Within transition-state theory on optB88-vdW//r2SCAN+rVV10, the reaction N-H* + Hf(MeCp)2Me2 → N-Hf(MeCp)2Me* + CH4 (Hf(MeCp)2Me2 = dimethylbis(methylcyclopentadienyl)hafnium) on amorphous Si$_{3}$N$_{4}$ film surface with NH$_{2}$ and NH site densities of 4.3 and 4.3 nm⁻², respectively (2.33 nm² periodic slab, gas held at 10 Pa) (remark: r2SCAN+rVV10 missed its lab check on sticking probabilities; its edge-sharing tetrahedra may be unusually reactive; one patch of a glass that a learned potential made; the slab has a lower form) is found to have an Arrhenius activation energy of the surface reaction starting from the adsorbed state at 250 °C of 0.95 eV, a log10[k(250 °C)/s⁻¹] for the adsorbed precursor state reacting of 1.6, a log k$_{b}$ (base 10, backward reaction, s⁻¹) at 250 °C of -12.9 and a log10 of the reaction probability per impingement at T = 250 °C of -7.7.
Within transition-state theory on optB88-vdW//r2SCAN+rVV10, the reaction O-H* + MoO2Cl2 → O-MoO2Cl* + HCl at a full inhibitor layer of HCOOH (bound by HCOOH + OH* → CHO2* + H2O; 4.1 per nm²), less one molecule per cell, on a-SiO$_{2}$ slab with 4.1 surface OH per nm² (1.45 nm² periodic slab, gas held at 10 Pa) (remark: not checked against measurements; one patch of a glass that a learned potential made; the slab has a lower form; with estimated vibrations) is found to have an Arrhenius activation energy of the surface reaction starting from the adsorbed state at 400 °C of 1.36 eV, a log10[k(400 °C)/s⁻¹] for the adsorbed precursor state reacting of 3.1, a log k$_{b}$ (base 10, backward reaction, s⁻¹) at 400 °C of 9.2, an Arrhenius desorption energy E$_{des}$ of the gaseous product, T = 400 °C of 0.43 eV, a log10(k$_{des}$/s⁻¹) of the gaseous product at 400 °C of 12.5 and a log10 of the reaction probability per impingement at T = 400 °C of -7.0.